First-principles data

With DFT-r2SCAN, we obtain for tetragonal HfCrGe [I4/mmm, tetragonal] an interband imaginary permittivity ε″ at 3 eV of 13 and an interband imaginary permittivity ε″ at 5 eV of 8.6.

Calculations on cubic Ti2FeCu [Fm-3m, cubic] with DFT-r2SCAN yield an interband imaginary permittivity ε″ at 3 eV of 19 and an interband imaginary permittivity ε″ at 5 eV of 8.9.

Calculations on hexagonal Mg2Cu3In3 [P63/mcm, hexagonal] with DFT-r2SCAN yield an interband imaginary permittivity ε″ at 3 eV of 6.9 and an interband imaginary permittivity ε″ at 5 eV of 3.0.

Calculations on orthorhombic As3P [Pmm2, orthorhombic] with DFT-r2SCAN yield an interband imaginary permittivity ε″ at 3 eV of 20 and an interband imaginary permittivity ε″ at 5 eV of 10.

Calculations on tetragonal CaZnBi2 [P4/nmm, tetragonal] with r2SCAN+rVV10 yield an interband imaginary permittivity ε″ at 3 eV of 22 and an interband imaginary permittivity ε″ at 5 eV of 7.5.

With DFT-r2SCAN, we obtain for trigonal PbIr2O6 [P-31m, trigonal] an interband imaginary permittivity ε″ at 0.5 eV of 45, an interband imaginary permittivity ε″ at 0.75 eV of 32, an interband imaginary permittivity ε″ at 1 eV of 14, an interband imaginary permittivity ε″ at 1.25 eV of 5.6, an interband imaginary permittivity ε″ at 1.5 eV of 2.9 and an interband imaginary permittivity ε″ at 2 eV of 3.3.

With DFT-r2SCAN, we obtain for monoclinic Pt2Bi [C2/m, monoclinic] an interband imaginary permittivity ε″ at 3 eV of 11 and an interband imaginary permittivity ε″ at 5 eV of 7.5.

Calculations on ScHf3Zr2N6 [C2/m] with DFT-r2SCAN yield an interband imaginary permittivity ε″ at 0.5 eV of 107, an interband imaginary permittivity ε″ at 0.75 eV of 72, an interband imaginary permittivity ε″ at 1 eV of 28, an interband imaginary permittivity ε″ at 1.25 eV of 12, an interband imaginary permittivity ε″ at 1.5 eV of 6.0 and an interband imaginary permittivity ε″ at 2 eV of 2.2.

Calculations on rhombohedral V2CS2 [R-3m, rhombohedral] with r2SCAN+rVV10 yield an interband imaginary permittivity ε″ at 0.5 eV of 13, an interband imaginary permittivity ε″ at 0.75 eV of 23, an interband imaginary permittivity ε″ at 1 eV of 14, an interband imaginary permittivity ε″ at 1.25 eV of 6.8, an interband imaginary permittivity ε″ at 1.5 eV of 12 and an interband imaginary permittivity ε″ at 2 eV of 18.

With DFT-r2SCAN, we obtain for tetragonal RuIrO4 [I41md, tetragonal] an interband imaginary permittivity ε″ at 0.5 eV of 36, an interband imaginary permittivity ε″ at 0.75 eV of 30, an interband imaginary permittivity ε″ at 1 eV of 20, an interband imaginary permittivity ε″ at 1.25 eV of 16, an interband imaginary permittivity ε″ at 1.5 eV of 14 and an interband imaginary permittivity ε″ at 2 eV of 6.0.

With DFT-r2SCAN, we obtain for tetragonal Y2AuZn7 [P-4m2, tetragonal] an interband imaginary permittivity ε″ at 0.5 eV of 89, an interband imaginary permittivity ε″ at 0.75 eV of 46, an interband imaginary permittivity ε″ at 1 eV of 29, an interband imaginary permittivity ε″ at 1.25 eV of 20, an interband imaginary permittivity ε″ at 1.5 eV of 12 and an interband imaginary permittivity ε″ at 2 eV of 7.6.

With DFT-r2SCAN, we obtain for tetragonal Sr2Ag4In3Al [P-4m2, tetragonal] an interband imaginary permittivity ε″ at 3 eV of 4.8 and an interband imaginary permittivity ε″ at 5 eV of 4.1.

Calculations on orthorhombic Ca2Pt2Sn [Immm, orthorhombic] with DFT-r2SCAN yield an interband imaginary permittivity ε″ at 0.5 eV of 27, an interband imaginary permittivity ε″ at 0.75 eV of 22, an interband imaginary permittivity ε″ at 1 eV of 27, an interband imaginary permittivity ε″ at 1.25 eV of 23, an interband imaginary permittivity ε″ at 1.5 eV of 13 and an interband imaginary permittivity ε″ at 2 eV of 8.0.

Calculations on rhombohedral Bi2AsSe [R-3m, rhombohedral] with r2SCAN+rVV10 yield an interband imaginary permittivity ε″ at 0.5 eV of 110, an interband imaginary permittivity ε″ at 0.75 eV of 32, an interband imaginary permittivity ε″ at 1 eV of 21, an interband imaginary permittivity ε″ at 1.25 eV of 41, an interband imaginary permittivity ε″ at 1.5 eV of 71 and an interband imaginary permittivity ε″ at 2 eV of 34.

Calculations on TiIrIn [C2/m] with DFT-r2SCAN yield an interband imaginary permittivity ε″ at 0.5 eV of 62, an interband imaginary permittivity ε″ at 0.75 eV of 38, an interband imaginary permittivity ε″ at 1 eV of 25, an interband imaginary permittivity ε″ at 1.25 eV of 23, an interband imaginary permittivity ε″ at 1.5 eV of 20 and an interband imaginary permittivity ε″ at 2 eV of 19.

With DFT-r2SCAN, we obtain for La4Pd3Ga [Pmm2] an interband imaginary permittivity ε″ at 3 eV of 9.7 and an interband imaginary permittivity ε″ at 5 eV of 7.0.

With DFT-r2SCAN, we obtain for tetragonal Ca2MgIr4Ge3 [P-4m2, tetragonal] an interband imaginary permittivity ε″ at 0.5 eV of 59, an interband imaginary permittivity ε″ at 0.75 eV of 38, an interband imaginary permittivity ε″ at 1 eV of 28, an interband imaginary permittivity ε″ at 1.25 eV of 28, an interband imaginary permittivity ε″ at 1.5 eV of 23 and an interband imaginary permittivity ε″ at 2 eV of 19.

With DFT-r2SCAN, we obtain for La5RhZn4 [P4/mmm] an interband imaginary permittivity ε″ at 0.5 eV of 67, an interband imaginary permittivity ε″ at 0.75 eV of 47, an interband imaginary permittivity ε″ at 1 eV of 39, an interband imaginary permittivity ε″ at 1.25 eV of 34, an interband imaginary permittivity ε″ at 1.5 eV of 23 and an interband imaginary permittivity ε″ at 2 eV of 20.

With DFT-r2SCAN, we obtain for orthorhombic CaTa4N6 [Cmcm, orthorhombic] an interband imaginary permittivity ε″ at 0.5 eV of 22, an interband imaginary permittivity ε″ at 0.75 eV of 24, an interband imaginary permittivity ε″ at 1 eV of 13, an interband imaginary permittivity ε″ at 1.25 eV of 12, an interband imaginary permittivity ε″ at 1.5 eV of 20 and an interband imaginary permittivity ε″ at 2 eV of 21.

With DFT-r2SCAN, we obtain for cubic ZrCo4Rh [F-43m, cubic] an interband imaginary permittivity ε″ at 0.5 eV of 101, an interband imaginary permittivity ε″ at 0.75 eV of 75, an interband imaginary permittivity ε″ at 1 eV of 82, an interband imaginary permittivity ε″ at 1.25 eV of 46, an interband imaginary permittivity ε″ at 1.5 eV of 36 and an interband imaginary permittivity ε″ at 2 eV of 20.

Calculations on monoclinic CaCoC [P21/c, monoclinic] with DFT-r2SCAN yield an interband imaginary permittivity ε″ at 3 eV of 7.6 and an interband imaginary permittivity ε″ at 5 eV of 5.3.

With DFT-r2SCAN, we obtain for hexagonal Y4InC2S [P-6m2, hexagonal] an interband imaginary permittivity ε″ at 0.5 eV of 3.9, an interband imaginary permittivity ε″ at 0.75 eV of 8.8, an interband imaginary permittivity ε″ at 1 eV of 15, an interband imaginary permittivity ε″ at 1.25 eV of 15, an interband imaginary permittivity ε″ at 1.5 eV of 12 and an interband imaginary permittivity ε″ at 2 eV of 8.9.

With DFT-r2SCAN, we obtain for CaYAgGe [F-43m] an interband imaginary permittivity ε″ at 0.5 eV of 21, an interband imaginary permittivity ε″ at 0.75 eV of 15, an interband imaginary permittivity ε″ at 1 eV of 15, an interband imaginary permittivity ε″ at 1.25 eV of 18, an interband imaginary permittivity ε″ at 1.5 eV of 21 and an interband imaginary permittivity ε″ at 2 eV of 13.

With r2SCAN+rVV10, we obtain for rhombohedral LaYAsSe [R3m, rhombohedral] an interband imaginary permittivity ε″ at 0.5 eV of 5.0, an interband imaginary permittivity ε″ at 0.75 eV of 2.0, an interband imaginary permittivity ε″ at 1 eV of 0.89, an interband imaginary permittivity ε″ at 1.25 eV of 0.47, an interband imaginary permittivity ε″ at 1.5 eV of 0.40 and an interband imaginary permittivity ε″ at 2 eV of 1.1.